{"compound": "Al₆Fe", "space_group": "Cmcm", "system": "r²SCAN geometry, b < a < c setting", "method": "DFT-r2SCAN", "ρ₀λ product along a (constant mean free path approximation) [×10⁻¹⁶ Ω m²]": 59.2, "ρ₀λ product along b (constant mean free path approximation) [×10⁻¹⁶ Ω m²]": 16.3, "product of bulk resistivity and electron mean free path for current along c, with constant mean free path [×10⁻¹⁶ Ω m²]": 18.3, "product of bulk resistivity and electron mean free path ρ_0λ (constant λ, conductivity averaged over directions) [×10⁻¹⁶ Ω m²]": 22.6}
{"compound": "amorphous In-Ga-Zn oxide (In:Ga:Zn = 4:1:1)", "system": "O atom (bonded to 4 In; 3.33 Å from the defect) at an O vacancy (charge 0; the missing O was bonded to 2 In and 1 Ga; nearest metals In at 1.6 Å, In at 1.8 Å, Ga at 2.8 Å, In at 3.2 Å and In at 3.9 Å)", "method": "HSE06 on r2SCAN geometries", "remark": "such values missed their lab check; a learned potential made the glass; includes a lasting rearrangement of the glass", "¹⁷O quadrupolar coupling constant C_Q [MHz]": 3.02}
{"compound": "gas-phase ligand exchange Mo(N(CH3)2)4 + BH3 → MoH(N(CH3)2)3 + BH2N(CH3)2", "method": "ωB97X-D3(BJ)", "S(TS) − ΣS(isolated starting reactants) at 298 K and 1 bar for step 2 of 2 on the singlet path [J/(mol K)]": -146.9, "zero-point vibrational energy (ZPVE) of the transition state relative to the separated reactants for singlet step 2 of 2 [kJ/mol]": 14.3}
{"compound": "P42/nmc tetragonal Hf₀.₅Zr₀.₅O₂, Sr on 6.25% of cation sites, compensating O vacancies on 3.12% of O sites", "system": "in-plane lattice fixed to the polar phase's (111) plane at +2% biaxial strain, most stable orientation of this phase, one Hf₁₅Zr₁₅Sr₂O₆₂ special quasirandom structure", "method": "r2SCAN+rVV10", "remark": "the tetragonal cell is distorted, and is tetragonal only on average", "calculated density [g/cm³]": 7.885, "effective polar phonon frequency [cm^-1]": 245}
{"compound": "the aqueous cleavage of the Si-N bond of Si(NH2)3-NHSiH3 (a cluster model of silicon nitride) by HF with HCl", "system": "3 further explicit waters, etchant at 1 mol/L, its parts already together, associative path", "method": "r2SCAN-D4/SMD//B3LYP-D4", "remark": "this method missed its lab check; the change with temperature is unreliable; probably overstates the barrier, as another protonated group would leave first; ωB97M-V's Si-N barriers are far below those from measured etch rates", "log10 of the reaction rate per bond in 1/s from the Eyring equation at 80 °C with the preassociated etchant complex at 1 M": 4.5}
{"compound": "vacuum-separated HfO₂ (001) slab containing 6 cation planes and constructed from the non-centrosymmetric orthorhombic structure (space group Pca2_1)", "system": "P ∥ c, 1×2 supercell of area 52 Å², 2 OH⁻/H⁺ adsorbate pairs on the +/− polar faces, 2 Al on Hf sites plus 1 V_O, dopants in the first cation layer at the − face", "method": "LDA on r2SCAN+rVV10 geometries", "remark": "not checked against measurements", "Al incorporation energy with corundum as the source and monoclinic HfO₂ as the sink [eV per Al]": 0.047}
{"compound": "monoclinic ZrO₂", "space_group": "P2₁/c", "system": "arsenic atom occupying an oxygen lattice site (As(O)), charge -1, on the O site with 3 Zr at 2.05 to 2.16 Å, atom: As with 5 Zr at 2.46 to 3.08 Å and 8 O at 2.75 to 3.11 Å, part of the defect", "method": "PBEsol ΔSCF on r2SCAN geometries", "remark": "such values missed their lab check", "As 3d core-level binding energy shift relative to substitutional As on the Zr site in charge state +1 [eV]": -5.69}
{"compound": "NH₃ on Rh(111) with 7.9 preadsorbed NH per nm²", "system": "surface cell area 1.01 nm²", "method": "rev-vdW-DF2", "d_max(N-H) within the adsorbate [angstrom]": 1.03}
{"compound": "amorphous oxide with a metal composition of In:Ga:Zn = 4:2:3", "system": "In atom (bonded to 6 O; 3.81 Å from the defect) at interstitial H (charge -1; as H on metal; nearest metals In at 1.8 Å, In at 2.0 Å, Ga at 2.1 Å, In at 2.6 Å and In at 3.5 Å)", "method": "DFT-r2SCAN", "remark": "such values missed their lab check, which had only other elements; a learned potential made the glass; usually not the lowest form at this charge", "quadrupole coupling constant C_Q of ¹¹⁵In [MHz]": 97, "asymmetry η_Q of the quadrupole coupling tensor": 0.55}
{"compound": "gaseous GeCl3(NiPr2)", "system": "name: trichloro(diisopropylamino)germane", "method": "PBE0-D3(BJ)//ωB97X-D3(BJ)", "remark": "not checked against measurements", "vertical ionization energy [eV]": 8.43, "adiabatic IP [eV]": 7.93, "adiabatic electron affinity EA_ad [eV]": 1.37, "negative-ion vertical detachment energy [eV]": 2.99}
{"compound": "Si–Si bond cleavage in SiH(SiH₃)(OH)-SiH₃ (a cluster model of silicon) via acid hydrolysis with aqueous H₃O⁺", "system": "explicit solvation by 3 further H2O, 1 mol dm⁻³ etchant, by an associative mechanism", "method": "r2SCAN-D4/SMD//B3LYP-D4", "remark": "this method missed its lab check; probably too high, as the hydronium must stay beside the bond", "activation free energy at 25 °C (largest rise from the reactants or any earlier minimum) [kJ/mol]": 149.3, "log10 of the reaction rate per bond in 1/s from the Eyring equation at 25 °C with 1 M etchant": -13.4}
{"compound": "monoclinic Ga₂O₃", "system": "magnesium atom occupying a gallium lattice site (Mg(Ga)), charge 0, spin 1/2, on the Ga site with 6 O at a mean 2.00 Å, about C1 symmetry, nucleus: Ga with 4 O at 1.81 to 1.86 Å, 3.29 Å from the atom with the most spin", "method": "PBEsol on HSE06 geometries", "⁶⁹Ga quadrupolar coupling constant C_Q [MHz]": 17.4, "site spin magnetisation (Voronoi-cell integration) [electrons]": -0.002}
{"compound": "aqueous [MoF4(OH)(H2O)]⁻", "system": "octahedral, triplet", "method": "B3LYP-D4/C-PCM with no outer waters", "bond length r(O-H) at the H bearing the most positive charge [angstrom]": 0.973, "vibrational zero-point energy [kJ/mol]": 119.1, "coordination number of Mo": 6}
{"compound": "elementary step *Si(CH₃)₃(N(CH₃)₂) → *Si(CH₃)₃ + *N(CH₃)₂ on the (110) surface of tungsten", "method": "harmonic transition-state theory on rev-vdW-DF2", "remark": "this method missed its lab check on barriers; only an estimate, as no saddle converged", "log10 k_fwd (s⁻¹) at 200 °C": 6.7, "log10 k_fwd (s⁻¹) at 300 °C": 7.6, "log10 k_fwd (s⁻¹) at 400 °C": 8.3, "log10 of the reverse rate constant in s⁻¹ at 300 °C, per site at unit coverages": -2.5, "log10 of the reactive sticking coefficient at 300 °C": -1.4}
{"compound": "gas-phase reaction MoO2Br2 + cyclo[NHSiH2NHSiH2] → MoO2(cyclo[NSiH2NHSiH2])Br + HBr", "system": "second reactant: a molecular model of a silazane ring of two Si; surface modeled: silicon nitride", "method": "ωB97M-V//ωB97X-D3(BJ)", "remark": "not checked against measurements; a structure keeps a stray imaginary mode", "activation enthalpy at 298 K relative to the separated reactants on the singlet surface [kJ/mol]": 50.9}
{"compound": "a single Si adatom on Mo(110)", "method": "DFT-PBEsol", "remark": "not checked against measurements", "adsorption energy referenced to the isolated gas-phase atom (negative if bound) [eV]": -5.924}